First-principles data

[HISS] LaPt2Ge(100) surface (space group Pnma), t_film = 11.4 Å: N(E) within ~0.2 eV of EF = 0.438 states/eV per atom
[r2SCAN] Mg2YAs2, (11-20) film, about 11 Å thick (on the ordered crystal's own axes): N(E) within ~0.2 eV of EF = 0.450 states/eV per atom
[PBEsol] Mg2CuNiGe2, (010) film, about 12 Å thick ({001} on the underlying tetragonal axes): N(E) within ~0.2 eV of EF = 0.541 states/eV per atom
[PBEsol] Ba2Zn, (110) slab, around 12 angstroms thick, outermost barium swapped out for calcium: N(E) within ~0.2 eV of EF = 0.910 states/eV per atom
[HSE06] Ca3CuN2O(110) surface (space group P4/mmm), t_film = 4.9 Å: N(E) within ~0.2 eV of EF = 0.532 states/eV per atom
[PBEsol] MoRh2Cu (space group I4/mmm): N(E) within ~0.2 eV of EF = 0.570 states/eV per atom, mean magnitude of the group velocity on the Fermi surface = 4.836 10⁵ m/s, Hill-averaged shear modulus GH = 109.7 GPa, Young's modulus (Voigt–Reuss–Hill average) = 289.8 GPa, elastic stiffness coefficient c11 = 351.6 GPa, elastic stiffness coefficient c12 = 224.7 GPa
[GAM] Mg7In2(10-11) surface (space group P-31m), t_film = 8.1 Å: N(E) within ~0.2 eV of EF = 0.451 states/eV per atom
[TASK] Sr2PdIn2, (001) slab, film thickness ~11 Å, plane indexed on the ordered lattice, Sn replacing the outermost In atoms: N(E) within ~0.2 eV of EF = 0.405 states/eV per atom
[r²SCAN+rVV10] PdNi2P(001) surface (space group Cmcm), t_film = 13.0 Å: N(E) within ~0.2 eV of EF = 0.530 states/eV per atom
[PBEsol] WMoAl2(110) surface (space group P4mm), t_film = 9.1 Å: N(E) within ~0.2 eV of EF = 0.512 states/eV per atom
[HSE12s] V2Te3 (space group C2/m), sheet, 1 layer: N(E) within ~0.2 eV of EF = 0.279 states/eV per atom
[PBEsol] SmSF (space group P4/nmm): N(E) within ~0.2 eV of EF = 2.965 states/eV per atom, electron spin polarization in an energy window around EF = 99.05 %, largest on-site spin moment = 5.133 Bohr magnetons
[HSE03] NbTi2Mo2S10 (space group Cm), atomically thin sheet, 1-layer: N(E) within ~0.2 eV of EF = 0.370 states/eV per atom
[BLYP] Hf2VPt(110) surface (space group P4/mmm), t_film = 9.2 Å: N(E) within ~0.2 eV of EF = 1.087 states/eV per atom, electron spin polarization in an energy window around EF = -18.12 %, largest on-site spin moment = 2.212 Bohr magnetons
[PBEsol] Gd2CoAl4Ge2(100) surface (space group I4/mmm), t_film = 4.1 Å: N(E) within ~0.2 eV of EF = 0.863 states/eV per atom, electron spin polarization in an energy window around EF = -36.26 %, largest on-site spin moment = 7.022 Bohr magnetons
[N12] ScInAl, (11-20) slab, around 14 angstroms thick, outermost aluminum swapped out for gallium: N(E) within ~0.2 eV of EF = 0.547 states/eV per atom